Simulation summary

VASP (mBJ) predicts that a 20 µm thick 2H-Al₃InN₄ layer with a doping concentration of 4 × 10¹⁵ cm⁻³ has a reverse bias at breakdown of 6610 V, a maximum field strength at breakdown of 4.09 MV/cm, a log10 tunneling leakage at breakdown of -3.83 A/cm², an E(αn = 10⁴ cm⁻¹) of 5.01 MV/cm and an electron drift velocity at the breakdown field of 0.744 10⁷ cm/s.
diode avalanche simulation with ionisation coefficients from HSE06-matched PBE bands and PBE phonons predicts that 1.4 µm of Al2Ga2As3P, doped to 1e15 cm⁻³ has a reverse bias at breakdown of 61.2 V.
VASP (PBE) predicts that 0.5 µm of AlGa2InAs3P, doped to 1e15 cm⁻³ has a reverse bias at breakdown of 19.0 V, a log10 tunneling leakage at breakdown of 0.295 A/cm², a threshold energy for electron-initiated impact ionization of 2.47 eV and an electron drift velocity at the breakdown field of 0.531 10⁷ cm/s.
VASP (PBE) predicts that 1 µm of GaAs, doped to 1e15 cm⁻³ has a reverse bias at breakdown of 24.0 V, a log10 tunneling leakage at breakdown of 2.75 A/cm², a threshold energy for electron-initiated impact ionization of 2.63 eV, an electron drift velocity at the breakdown field of 0.551 10⁷ cm/s and a field giving 10⁴ impact ionizations per hole per centimeter of 0.215 MV/cm.
VASP (mBJ) gives a GaInP₂ film of thickness 0.95 µm and doping density 3 × 10^16 cm^-3 a reverse bias at breakdown of 53.4 V, a threshold energy for electron-initiated impact ionization of 3.15 eV and a field giving 10⁴ impact ionizations per hole per centimeter of 0.579 MV/cm.
VASP (PBE) gives 0.8-micron-thick In₄AsP₃ with 1E15/cm³ doping a reverse bias at breakdown of 21.6 V, a log10 tunneling leakage at breakdown of 4.37 A/cm², a threshold energy for electron-initiated impact ionization of 2.70 eV, an electron drift velocity at the breakdown field of 0.600 10⁷ cm/s and a field giving 10⁴ impact ionizations per hole per centimeter of 0.256 MV/cm.
VASP (mBJ) gives 1.15-micron-thick Al₃GaAs₄ with 1E15/cm³ doping a reverse bias at breakdown of 52.3 V and a threshold energy for electron-initiated impact ionization of 3.36 eV.
VASP (mBJ) gives a 30 µm thick 2H-AlN layer with a doping concentration of 2 × 10¹⁵ cm⁻³ a reverse bias at breakdown of 17100 V, a log10 tunneling leakage at breakdown of -11.7 A/cm² and an E(αn = 10⁴ cm⁻¹) of 6.76 MV/cm.
PBE bands corrected to HSE06 with PBE electron-phonon scattering, in energy-diffusion and device equations predicts that 20 µm of 3C-AlGaN2, doped to 5.5e15 cm⁻³ has a reverse bias at breakdown of 3420 V and a maximum field strength at breakdown of 2.84 MV/cm.
VASP (PBE) predicts that a 10 µm thick 2H-GaInN₂ layer with a doping concentration of 6 × 10¹⁵ cm⁻³ has a reverse bias at breakdown of 38.5 V, a maximum field strength at breakdown of 0.297 MV/cm, a log10 tunneling leakage at breakdown of 4.10 A/cm², an E(αn = 10⁴ cm⁻¹) of 0.146 MV/cm and an electron drift velocity at the breakdown field of 3.31 10⁷ cm/s.
Quantum ESPRESSO (PBE) gives 4H-Al₃GaN₄ (thickness 10 µm, doping 2e15 cm⁻³) a reverse bias at breakdown of 3530 V, a maximum field strength at breakdown of 3.73 MV/cm, a log10 tunneling leakage at breakdown of -5.64 A/cm² and an Eth for impact ionization by holes of 4.21 eV.
Quantum ESPRESSO (PBE) gives 2H-C (thickness 20 µm, doping 2E15 cm⁻³) a reverse bias at breakdown of 4740 V, an electron drift velocity at the breakdown field of 1.52 10⁷ cm/s and an Eth for impact ionization by holes of 6.40 eV.
Quantum ESPRESSO (PBE) predicts that a 20-µm-thick zinc-blende BN drift layer with a doping concentration of 4×10¹⁵ cm⁻³ has a reverse bias at breakdown of 5670 V, an E(αn = 10⁴ cm⁻¹) of 7.22 MV/cm and an Eth for impact ionization by holes of 6.37 eV.
VASP (PBE) gives 0.8-micron-thick GaP with 1E15/cm³ doping a reverse bias at breakdown of 34.0 V and a threshold energy for electron-initiated impact ionization of 2.74 eV.
VASP (mBJ) gives 1.15-micron-thick Al₃InAs₄ with 1E15/cm³ doping a reverse bias at breakdown of 57.8 V, a threshold energy for electron-initiated impact ionization of 3.15 eV and a field giving 10⁴ impact ionizations per hole per centimeter of 0.587 MV/cm.
VASP (PBE) gives 0.8-micron-thick Al₃GaP₄ with 1E15/cm³ doping a reverse bias at breakdown of 44.3 V, an electron drift velocity at the breakdown field of 0.727 10⁷ cm/s and a field giving 10⁴ impact ionizations per hole per centimeter of 0.573 MV/cm.
VASP (PBE) gives 1.5-micron-thick AlSb with 1E15/cm³ doping a reverse bias at breakdown of 39.0 V, an electron drift velocity at the breakdown field of 0.608 10⁷ cm/s and a field giving 10⁴ impact ionizations per hole per centimeter of 0.304 MV/cm.
VASP (PBE) predicts that 1.5-micron-thick Al₃GaAsSb₃ with 1E15/cm³ doping has a reverse bias at breakdown of 31.9 V, a log10 tunneling leakage at breakdown of -4.45 A/cm² and an electron drift velocity at the breakdown field of 0.538 10⁷ cm/s.
VASP (PBE) predicts that 10 µm of 2H-GaN, doped to 2e15 cm⁻³ has a reverse bias at breakdown of 1510 V, a log10 tunneling leakage at breakdown of -3.24 A/cm², an electron drift velocity at the breakdown field of 1.19 10⁷ cm/s and an Eth for impact ionization by holes of 3.05 eV.
PBE bands corrected to HSE06 with PBE electron-phonon scattering, in energy-diffusion and device equations predicts that a 10 µm thick 2H-BP layer with a doping concentration of 2 × 10¹⁵ cm⁻³ has a reverse bias at breakdown of 666 V and a maximum field strength at breakdown of 0.867 MV/cm.
PBE bands corrected to HSE06 with PBE electron-phonon scattering, in energy-diffusion and device equations predicts that a 20-µm-thick zinc-blende SiC drift layer with a doping concentration of 7×10¹⁵ cm⁻³ has a reverse bias at breakdown of 622 V and a maximum field strength at breakdown of 1.23 MV/cm.
diode avalanche simulation with ionisation coefficients from HSE06-matched PBE bands and PBE phonons gives 1-micron-thick Al₄As₃Sb with 1E15/cm³ doping a reverse bias at breakdown of 45.3 V.
PBE bands corrected to HSE06 with PBE electron-phonon scattering, in energy-diffusion and device equations gives 4H-AlGaN₂ (thickness 20 µm, doping 2e15 cm⁻³) a reverse bias at breakdown of 5920 V and a maximum field strength at breakdown of 3.36 MV/cm.
VASP (mBJ) predicts that a Ga₃InAs₄ film of thickness 1 µm and doping density 3 × 10^16 cm^-3 has a reverse bias at breakdown of 28.5 V, a log10 tunneling leakage at breakdown of -7.76 A/cm², a threshold energy for electron-initiated impact ionization of 2.89 eV, an electron drift velocity at the breakdown field of 0.446 10⁷ cm/s and a field giving 10⁴ impact ionizations per hole per centimeter of 0.338 MV/cm.